Calculated properties

K2NiF4-type SrLaCoO4 (No. 107) / r2SCAN+U / shortest Co–O bond length: 1.90 Å / shortest La–O bond length: 2.41 Å / shortest Sr–O bond length: 2.48 Å
orthorhombic MgCoIn4 (No. 51) / r2SCAN / shortest Co–In bond length: 2.57 Å / shortest Mg–Co bond length: 2.66 Å
CuGaRhO4 (P4122) / r2SCAN / shortest Cu–O bond length: 1.98 Å / shortest Ga–O bond length: 1.99 Å / shortest Rh–O bond length: 2.03 Å
monoclinic Na3Ca(CO3)(PO4) (No. 11) / r2SCAN / shortest C–O bond length: 1.29 Å / shortest P–O bond length: 1.54 Å / shortest Ca–O bond length: 2.26 Å / shortest Na–O bond length: 2.33 Å
Ba2La2Bi2P (I4/mmm) / r2SCAN+rVV10 / shortest La–P bond length: 2.77 Å / shortest Ba–P bond length: 3.16 Å / shortest Ba–Bi bond length: 3.58 Å
trigonal Ti4Ge2CO (No. 164) / r2SCAN / shortest Ti–C bond length: 2.10 Å / shortest Ti–O bond length: 2.16 Å / shortest Ti–Ge bond length: 2.68 Å
tetragonal Rb2NaPuOF5 (No. 107) / r2SCAN+U / shortest Pu–O bond length: 1.94 Å / shortest Pu–F bond length: 2.24 Å / shortest Na–F bond length: 2.26 Å / shortest Rb–F bond length: 3.13 Å
monoclinic zinc diselenite (ZnSe2O5) (No. 15) / r2SCAN / shortest Se–O bond length: 1.66 Å / shortest Zn–O bond length: 2.08 Å
triclinic C4H5ON2Br (No. 2) / r2SCAN+rVV10 / shortest H–N bond length: 1.01 Å / shortest C–H bond length: 1.09 Å / shortest C–N bond length: 1.33 Å / shortest C–O bond length: 1.34 Å / distance between nearest carbon atoms: 1.36 Å / shortest C–Br bond length: 1.86 Å
tetragonal CaAgGa3 (No. 107) / r2SCAN / shortest Ag–Ga bond length: 2.55 Å / distance between nearest gallium atoms: 2.61 Å / shortest Ca–Ga bond length: 3.18 Å
orthorhombic Na2Pd(NO2)4 (No. 33) / r2SCAN / shortest N–O bond length: 1.23 Å / shortest Pd–N bond length: 2.03 Å / shortest Na–O bond length: 2.38 Å
PtCrRhO6 (P-31c) / r2SCAN / shortest Cr–O bond length: 1.91 Å / shortest Pt–O bond length: 1.99 Å / shortest Rh–O bond length: 2.00 Å
orthorhombic Sc6Co2As (No. 71) / r2SCAN / distance between nearest cobalt atoms: 2.16 Å / shortest Sc–Co bond length: 2.47 Å / shortest Sc–As bond length: 2.79 Å
orthorhombic AuIn2Te (No. 31) / r2SCAN+rVV10 / shortest Au–In bond length: 2.73 Å / shortest In–Te bond length: 2.95 Å
La2Rh4GaSi3 (P-4m2) / r2SCAN / shortest Rh–Si bond length: 2.43 Å / shortest Rh–Ga bond length: 2.50 Å / shortest La–Rh bond length: 3.19 Å
rhombohedral BaHfSb2 (No. 166) / r2SCAN+rVV10 / shortest Hf–Sb bond length: 2.95 Å / shortest Ba–Sb bond length: 3.43 Å
orthorhombic La2Au5Al5 (No. 47) / r2SCAN / shortest Au–Al bond length: 2.66 Å / shortest La–Au bond length: 3.11 Å
monoclinic C4H6O4 (No. 14) / r2SCAN+rVV10 / shortest H–O bond length: 1.01 Å / shortest C–H bond length: 1.09 Å / shortest C–O bond length: 1.23 Å
tetragonal KLi2CuI4 (No. 121) / r2SCAN+rVV10 / shortest Cu–I bond length: 2.60 Å / shortest Li–I bond length: 2.84 Å / shortest K–I bond length: 3.47 Å
hexagonal Ta4GaSiC2 (No. 187) / r2SCAN / shortest Ta–C bond length: 2.18 Å / shortest Ta–Si bond length: 2.63 Å / shortest Ta–Ga bond length: 2.80 Å
monoclinic Tl3CrSb2Se6 (No. 12) / r2SCAN+rVV10 / shortest Cr–Se bond length: 2.58 Å / shortest Sb–Se bond length: 2.85 Å / shortest Tl–Se bond length: 3.19 Å
Al2Se3 (Pnma) / r2SCAN / shortest Al–Se bond length: 2.38 Å
tetragonal ScTi3Rh4 (No. 123) / r2SCAN / shortest Ti–Rh bond length: 2.66 Å / shortest Sc–Rh bond length: 2.76 Å
orthorhombic LaYC (No. 59) / r2SCAN+rVV10 / shortest Y–C bond length: 2.51 Å / shortest La–C bond length: 2.53 Å
NiAsS (P21/c) / r2SCAN / shortest Ni–S bond length: 2.29 Å / shortest As–S bond length: 2.32 Å
trigonal Cs3AgMn2Br8 (No. 164) / r2SCAN+U+rVV10 / shortest Mn–Br bond length: 2.44 Å / shortest Ag–Br bond length: 2.83 Å / shortest Cs–Br bond length: 3.44 Å
Rb5HCl4 (Immm) / r2SCAN+rVV10 / shortest Rb–H bond length: 3.08 Å / shortest Rb–Cl bond length: 3.22 Å
La6Ru2Ga (C2/m) / r2SCAN / shortest La–Ru bond length: 2.45 Å / shortest La–Ga bond length: 3.15 Å
orthorhombic MgZrRh (No. 62) / r2SCAN / shortest Zr–Rh bond length: 2.60 Å / shortest Mg–Rh bond length: 2.65 Å
SrAcScO4 (I4mm) / r2SCAN / shortest Sc–O bond length: 2.03 Å / shortest Sr–O bond length: 2.42 Å / shortest Ac–O bond length: 2.44 Å
monoclinic YNb2Mn9 (No. 12) / r2SCAN / distance between nearest manganese atoms: 2.44 Å / shortest Nb–Mn bond length: 2.87 Å / shortest Y–Mn bond length: 2.95 Å
orthorhombic Mg6InGa5 (No. 71) / r2SCAN / shortest Mg–Ga bond length: 2.88 Å / shortest In–Ga bond length: 3.04 Å